Computed values

Task: estimate the HSE06 result for Li3ScI6 (C2).
Answer: calculated minimum direct energy gap 3.43 eV, calculated band gap with SOC 3.00 eV and calculated Eg^dir (with SOC) 3.15 eV

Q: What does r2SCAN give for Sr2Au12Zn5 (R-3m)?
A: The density of states at the Fermi level with spin-orbit coupling is 0.35 per eV per atom.

Q: What does r2SCAN+rVV10 give for In(NH3)3Cl3 (P-1)?
A: The N–H nearest-neighbor distance is 1.02 Å, the In–N nearest-neighbor distance is 2.22 Å and the H–Cl nearest-neighbor distance is 2.32 Å.

Q: What does r2SCAN give for Mg2Rh3Sn (P-3m1)?
A: The partial DOS of Rh 4d states at EF per eV and Rh atom is 0.34, the partial DOS of Sn 5s states at EF per eV and Sn atom is 0.030 and the partial DOS of Sn 5p states at EF per eV and Sn atom is 0.13.